Simulation summary

LDA run on Ba2Mg4SbAs3 [Cm] finished: formation energy = -0.93 eV per atom
GGA-PBEsol run on trigonal Rb2PtGe2 [P-3m1] finished: formation energy = 0.00 eV per atom
PET-OMat-S (machine-learned potential) run on CdZn2S2Se [I-4m2] finished: formation energy = -0.71 eV per atom
PET-OMAD-S (machine-learned potential) run on trigonal BeAl2Rh3 [P-3m1] finished: formation energy = -0.95 eV per atom
PET-OMAD-S (machine-learned potential) run on cubic CaAuBi finished: formation energy = -0.74 eV per atom
MACE-MPA-0 (machine-learned potential) run on TiGe [P63/mmc] finished: formation energy = -0.13 eV per atom
GGA-PBEsol run on InB3P4 [I-42m] finished: formation energy = -0.09 eV per atom
GGA-PBEsol run on tetragonal B3N2Sb [I-4m2] finished: formation energy = -0.04 eV per atom
PET-OMAD-S (machine-learned potential) run on cubic Rb3W [Fm-3m] finished: formation energy = 2.06 eV per atom
GGA-PBEsol run on tetragonal TiCoCu2 [P4mm] finished: formation energy = -0.12 eV per atom
PET-OMAD-S (machine-learned potential) run on rhombohedral Ta3W3Al2 [R32] finished: formation energy = -0.10 eV per atom
BLYP run on rutile SnO2, TiO2 (rutile) type input geometry finished: formation energy = -1.64 eV per atom [experimental value: formation enthalpy = -577.63 kJ/mol (tetragonal, 298 K)]
PBEsol+D3 run on Mg2HgSSe2 [I-4m2] finished: formation energy = -0.97 eV per atom
r²SCAN run on tetragonal WGeTa [I4mm] finished: formation energy = 0.07 eV per atom
r²SCAN run on orthorhombic RhCu [Pmmn] finished: formation energy = 0.06 eV per atom
MACE-MPA-0 (machine-learned potential) run on rhombohedral TiWC [R3m] finished: formation energy = -0.42 eV per atom
SCAN run on tetragonal CaC2 finished: formation energy = -0.19 eV per atom [experimental value: formation enthalpy = -59.8 kJ/mol (C11, 298 K)]
r2SCAN+SOC run on TiVC [R3m] (remark: doubtful: it includes the strain energy of another functional's geometry) finished: formation energy = -0.63 eV per atom
vdW-DF-C09 run on Ti2CAl MAX phase [P63/mmc] (remark: doubtful: it includes the strain energy of another functional's geometry) finished: formation energy = -0.80 eV per atom
GGA-PBEsol run on cubic LiNi2Si [Fm-3m] finished: formation energy = -0.55 eV per atom
r²SCAN run on tetragonal HfRuPdSi2 [I-4m2] (remark: doubtful: it includes the strain energy of another functional's geometry) finished: formation energy = -0.72 eV per atom
r²SCAN run on hexagonal KAuTe [P63/mmc] finished: formation energy = -0.78 eV per atom
GGA-PBEsol run on HfZr2TiN4 [P4/mmm] finished: formation energy = -1.87 eV per atom
PET-OMat-S (machine-learned potential) run on ZrHfC2 [P4/mmm] finished: formation energy = -0.96 eV per atom